Computed values

Formula & Space group & System & Theory & Remark & Result \\
\hline
MgAl$_2$O$_4$ in the amorphous state & - & reaction Mg-O + H2O → Mg-OH + H-O of one molecule with one Mg-O bond, attack at Mg in 5-fold O coordination, breaking a typical 2.2 Å bond to O, which has 2 Al and 2 Mg nearest neighbors and bond angles of 90°, 95° and 106° with that bond & r2SCAN+rVV10 & this method missed its lab check on reaction energies; a learned potential made the glass; other bonds change too; the search is unsure in glasses with a metal & reaction energy relative to the gas-phase molecule and the pristine glass (negative = exothermic) 0.28 eV \\
a free-standing (11-20) film of 10 cation layers cut from α (corundum, R-3c) Al2O3 & - & indexed on a 4.8 × 4.8 × 13.0 Å cell, bare & r2SCAN+rVV10 & not checked against measurements & avg. bond length of surface O (CN = 2) 1.72 Å; mean net Bader charge of surface O coordinated to 2 metal atoms -1.62 e; avg. bond length of surface O (CN = 3) 1.84 Å; mean net Bader charge of surface O coordinated to 3 metal atoms -1.65 e; avg. bond length of surface O (CN = 4) 1.96 Å; mean net Bader charge of surface O coordinated to 4 metal atoms -1.68 e \\
non-crystalline InGaZnO$_4$ formed by cooling at 3 kelvin per picosecond & - & Zn atom (bonded to 4 O; 3.65 Å from the defect) at interstitial H (charge -1; as a hydroxyl; nearest metals Zn at 2.5 Å, Ga at 2.7 Å, Ga at 2.8 Å, Zn at 2.8 Å and In at 2.9 Å) & HSE06 on r2SCAN geometries & such values missed their lab check; a learned potential made the glass; metals trap two of the electrons, and in HSE06 such forms are almost never as stable as charge +1 & ⁶⁷Zn NQCC (C_Q) -11.5 MHz \\
gaseous AsH2(NMe2)⁻ & - & doublet, anion of: (dimethylamino)arsine & ωB97X-D3(BJ) & the ion is at best metastable & zero-point energy 2.541 eV \\
titanium mononitride (TiN) & Fm-3m & suspended (110)-oriented film, 0.45 nm in thickness,, 3-layer slab at 300 K, current in the [1-10] direction & DFT (r2SCAN) & not checked against measurements & ballistic conductance per unit width at E − E$_F$ = -0.2 eV 4.94 G₀/nm; ballistic conductance per unit width at E − E$_F$ = -0.1 eV 5.21 G₀/nm; ballistic conductance per unit width at E − E$_F$ = +0.1 eV 6.24 G₀/nm; ballistic conductance per unit width at E − E$_F$ = +0.2 eV 6.97 G₀/nm \\
gas-phase bond fission of TiF$_4$(C$_2$H$_4$) yielding TiF$_3$(C$_2$H$_4$) + F & - & - & r2SCAN-D4//ωB97X-D3(BJ) & not checked against measurements & dissociation energy at 0 K 5.34 eV \\
amorphous SiO$_2$ with an areal OH density of 4.1 groups/nm² & - & reaction O-H* + O-HfI3* → (O)2HfI2* + HI (later ligand exchange; following O-H* + HfI4 → O-HfI3* + HI; the grafted Hf is bonded to one O and one OH of the surface), surface supercell of 1.45 nm² & HSE06-D3(BJ)//r2SCAN+rVV10 & r2SCAN+rVV10 missed its lab check on barriers; one patch of a glass that a learned potential made & E$_a$ 0.60 eV; ΔE‡_rev (adsorbed products) 0.36 eV; ΔE‡_overall, largest rise from any state to a subsequent one, desorption step included 0.77 eV \\
β-Si$_3$N$_4$(0001) surface with 6.0 NH$_2$ and 6.0 NH groups per nm² & - & O atom (in CO; bonded to C; accepting an H bond from N) of reacted CO (turned into CH2NO (with NH2 from the slab, on Si)), surface concentration Γ = 0.67 nm⁻² & r2SCAN ΔSCF on r2SCAN+rVV10 geometries & its lab check passed, but had no case like this; other products may be lower; less sure, as electrons probably drifted into a level that the hole pulls down & O 1s XPS peak position on a binding-energy scale zeroed at the adsorbate-free surface's vacuum level and calibrated with one measured line 534.83 eV \\
acetylacetone (enol) adsorbed on hydroxylated monoclinic HfO2(-111), with 2.3 terminal OH, 2.3 bridging OH and 2.3 H2O per nm² & - & coverage 0.76 per nm², reacted: split into C5H7O2 (on Hf) and H (on O), 1 O-H bond opened & ωB97M-V//r2SCAN+rVV10 & not checked against measurements; other products may be lower & energy change on reactive adsorption of the gas-phase molecule (negative if exothermic) -1.48 eV \\
the gas-phase silylation TiBr4 + Si2Cl6 → Ti(SiCl3)Br3 + SiBrCl3 & - & - & transition-state theory with Eckart tunneling on ωB97M-V//ωB97X-D3(BJ) & not checked against measurements & log10 of the per-collision reaction probability at 100 °C in the high-pressure limit -37.7; log10 of the per-collision reaction probability at 200 °C in the high-pressure limit -31.0; log10 of the per-collision reaction probability at 300 °C in the high-pressure limit -26.6; log10 of the per-collision reaction probability at 400 °C in the high-pressure limit -23.5 \\
amorphous mixed oxide of indium, gallium and zinc in the atomic proportions 1:1:4 & - & O atom (bonded to 1 In, 1 Ga and 2 Zn; 3.74 Å from the defect) at interstitial H (charge -1; as a hydroxyl; nearest metals Zn at 2.4 Å, Zn at 2.5 Å, Ga at 2.5 Å, Ga at 2.8 Å and In at 3.2 Å) & LAK on r2SCAN geometries & such values missed their lab check; a learned potential made the glass; it may ionize in a larger cell; metals trap two of the electrons, and in HSE06 such forms are almost never as stable as charge +1; includes a lasting rearrangement of the glass & oxygen-17 quadrupolar coupling C_Q 1.94 MHz \\
the reaction CHCHCHCHC* → CHCHCCHC* + H* on Co(0001) & - & - & rev-vdW-DF2 & - & d(C–H) at the transition state for the bond being cleaved 1.63 Å; ν‡ (magnitude of the imaginary frequency, fixed slab) 816 cm-1; net QTAIM charge on the adsorbate in the transition state -1.28 e; ZPE correction to the forward barrier -0.17 eV \\
titanium monocarbide (TiC) & Fm-3m & silicon atoms randomly occupying titanium lattice sites, Ti-site fraction 24%, overall site fraction 12.0/100 & DFT-PBEsol & - & RMS atomic displacement from lattice sites 0.06 Å; largest principal strain against the perfect crystal at equal volume (in any cell, uncertain by up to 2 points) 0.3 % \\
a bilayer of WSSe (Se-W-S from the bottom) on WSe2 in AbA CaC stacking & - & sites lettered from the bottom, anions in capitals, strained to a common lattice & HSE06-D3(BJ) on r2SCAN+rVV10 geometries & not checked against measurements & electrostatic potential jump from the vacuum below to the vacuum above -694.5 mV \\
titanium monosilicide (TiSi) & Pnma & silicon atoms randomly occupying titanium lattice sites, 3.1 defects per 100 lattice sites, i.e. 6% of the Ti sublattice, static lattice, directionally averaged & PBEsol + Kubo-Greenwood & not checked against measurements; may be somewhat high, as the method gives the perfect crystal a resistivity too; the host has few or slow carriers, so it may be off severalfold & residual resistivity ρ$_0$ 137 micro-ohm cm; ρ$_{res}$/c (c = defect concentration) 44 μΩ cm per % of sites \\
AlH$_2$(acac)* → AlH$_2$* + acac* on CoAl(110) (Al/Co termination) & - & acac: acetylacetonate & r2SCAN+rVV10//rev-vdW-DF2 & the same calculation in rev-vdW-DF2 missed its lab check; a much lower path may exist; the slab's lower magnetic state isn't used & activation energy from the adsorbed reactant 1.93 eV; transition-state energy relative to the gas-phase reactant -2.09 eV \\
breaking of the Si-O bond in a cluster model of SiO$_2$, Si(OSiH$_3$)F$_2$-OSiH$_3$, on reaction with H$_2$PO$_4$⁻ in the aqueous phase & - & 3 extra explicit H2O, [etchant] = 1 M, associative pathway & ωB97M-V/C-PCM//B3LYP-D4 & this method missed its lab check; the change with temperature is unreliable & log10 of the reaction rate per bond in 1/s from the Eyring equation at 80 °C with 1 M etchant 5.3; log10 of the reaction rate per bond in 1/s from the Eyring equation at 160 °C with 1 M etchant 4.6 \\
gas-phase reaction Lu(OiPr)3 → Lu(OiPr)2 + OiPr & - & - & a collision-limit estimate on r2SCAN-D4//PBE0-D3(BJ) & not checked against measurements & upper-bound log10 k(p→∞) at 200 °C, with k in s⁻¹ -28.9; upper-bound log10 k(p→∞) at 300 °C, with k in s⁻¹ -20.6; upper-bound log10 k(p→∞) at 400 °C, with k in s⁻¹ -14.8 \\
gas-phase protolysis Pt(MeCp)(CH3)3 + N2H4 → Pt(NH2NH)(CH3)3 + MeCpH & - & MeCpH: 1-methylcyclopentadiene & ωB97X-D3(BJ) & - & ΔS‡(298 K, 1 bar) relative to separated reactants on the singlet surface -188.3 J/(mol K); ZPE correction to the singlet barrier height measured from the isolated reactants -2.0 kJ/mol \\
pristine Ru(0001) & - & reaction C4H10O3P* + H2 → BuPO3H2 + H* at a full inhibitor layer of butylphosphonic acid (bound by BuPO3H2 → PC4H10O3* + ½ H2; 5.7 per nm²), in-plane cell area 1.57 nm², pressure of the gas 10 Pa & transition-state theory on rev-vdW-DF2//r2SCAN+rVV10 & r2SCAN+rVV10 missed its lab check on layers' densities and losses & lg(k$_{rev}$/s⁻¹), T = 250 °C 11.8; base-10 logarithm of the reactive sticking coefficient, 250 °C -9.8 \\
gas-phase dissociation ZnEt(OSiH3) → Zn(OSiH3) + C2H5 & - & - & B2GP-PLYP-D3(BJ)//ωB97X-D3(BJ) & not checked against measurements & dissociation energy at 0 K 2.95 eV \\
gaseous tetraisopropoxohafnium (Hf(OiPr)4) & - & Hf atom (bonded to 4 O), molecule in vacuo & HSE06 ΔSCF on r2SCAN+rVV10 geometries & its lab check passed, but lacked some of these elements; its calibration, in a metal, may not carry over; less sure for a transition metal in a compound & vacuum-referenced Hf 4f7/2 core-level binding energy calibrated against one experimental peak 21.23 eV \\
Ti$_2$AlN & P6$_3$/mmc & vacancy-mediated migration of ruthenium, on the Al sublattice, in a pair with one Al vacancy & DFT (r2SCAN) & this method missed its lab check; diffusion in real samples may be far faster & diffusion activation energy at the equilibrium vacancy concentration, bulk Al reference 4.14 eV \\
single-atom I adsorbate on the Si termination of tetragonal MoSi$_2$(112) & - & - & optB88-vdW//rev-vdW-DF2 & the same calculation in rev-vdW-DF2 missed its lab check on binding energies & Gibbs adsorption energy within the harmonic approximation at 200 °C and 10 Pa -1.74 eV; Gibbs adsorption energy within the harmonic approximation at 300 °C and 10 Pa -1.54 eV; Gibbs adsorption energy within the harmonic approximation at 400 °C and 10 Pa -1.33 eV \\
RP-structured Ba$_2$TiO$_4$ & - & (001) film at +2% biaxial strain, space group Cmcm, the ideal Ruddlesden-Popper cell's axes a ≤ b, single domain at 0 K and fixed strain & DFT (LDA) & the same calculation in r2SCAN+rVV10 missed its lab check & lowest principal value of the static dielectric constant κ 18.3; intermediate principal static relative permittivity 38.8; static dielectric constant κ along the highest-permittivity principal axis 68.2 \\
the gas-phase dissociation SiH2(NEt2)⁻ → SiH2⁻ + NEt2 & - & - & ωB97M-V//ωB97X-D3(BJ) & not checked against measurements & 0 K dissociation energy 3.00 eV \\
the aqueous cleavage of the Si-H bond of Si(GeH3)(SiH3)(OH)-H (a cluster model of SiGe) by HF2⁻ & - & 3 further explicit waters, etchant at 1 mol/L, associative path & PBE0-D3(BJ)/SMD//B3LYP-D4 & this method missed its lab check & relative Gibbs energy of the pre-reactive complex (25 °C, separated reactants as zero) 18.0 kJ/mol; ΔG$_{TS1}$ relative to the sum of the isolated reactants (Si–F bond making, T = 25 °C) 52.9 kJ/mol; ΔG$_{IM}$ relative to the sum of the isolated reactants (adduct intermediate, T = 25 °C) 39.6 kJ/mol; relative Gibbs energy of TS2 (Si-H cleavage and H transfer, 25 °C, separated reactants = 0) 50.5 kJ/mol; Gibbs free energy of the product complex relative to the separated reactants at 25 °C -53.6 kJ/mol \\
AlN(0001) slab with a mixed top termination of 75% Al–NH$_2$ and 25% Al–NH$_3$ & - & surface N atom (bonded to 2 H and Al, and to Hf of the adsorbate; donating 2 H bonds to N; 0.1 Å below the adsorbate-free surface's top heavy atom; one of 3 alike) beside intact adsorbed HfCl4, surface concentration Γ = 1.00 nm⁻² & HSE06 ΔSCF on r2SCAN+rVV10 geometries & its lab check passed, but had no case like this; the slab has an unscreened polarization field; the slab's own field lowers the top's lines by roughly 0.55 eV against the substrate's & N 1s XPS peak position on a binding-energy scale zeroed at the adsorbate-free surface's vacuum level and calibrated with one measured line 401.85 eV; N 1s core-level shift with respect to the substrate line 1.09 eV \\
polar orthorhombic (Pca21) HfO2 with Y on 6.25% of the cation sites and Nb on 6.25% of the cation sites & - & stress-free, one quasi-random Hf28Y2Nb2O64 cell, uniform polarization reversal with the polar and spacer layers swapping roles & DFT (r2SCAN) & not checked against measurements; another path to the same state is lower & ΔE$_{sw}$ (switching barrier) 54.0 meV per formula unit \\
YAl$_3$N$_4$ & Cm & nickel in an interstitial position, atomically ordered alloy, growth limit most favourable to defect formation, nickel chemical potential of 0 eV measured from the element & r2SCAN with HSE06 band edges & a lower state may be missing; an unsure finite-size correction; not checked against measurements & ΔE$_f$(q = +3) with the Fermi energy at the VBM -1.41 eV \\
decomposition of surface-bound CH$_2$CNHCH to surface-bound CH$_2$CNHC and hydrogen adatom on Rh(111) & - & - & harmonic transition-state theory on r2SCAN+rVV10//rev-vdW-DF2 & the same calculation in rev-vdW-DF2 missed its lab check on barriers; the slab's lower magnetic state isn't used & log₁₀ of the forward rate constant k$_f$ (s⁻¹) at 200 °C 7.7; log₁₀ of the forward rate constant k$_f$ (s⁻¹) at 300 °C 8.7; log₁₀ of the forward rate constant k$_f$ (s⁻¹) at 400 °C 9.4; log10 of the reverse rate constant in s⁻¹ at 300 °C, per site at unit coverages 7.1 \\
O vacancy near the interfaces of HfO$_2$ over SiO$_2$ on Si(001) & - & 2.1 Å into the amorphous SiO2 from interface 2, the first interface of SiO2 with HfO2, at a site bonded to 2 Si & DFT (r2SCAN) & one site in one model; includes a wider rearrangement of the stack; not converged with the cell's size; the same calculation in HSE06 missed its lab check & effective correlation energy U for defect charge q = +1 -0.87 eV \\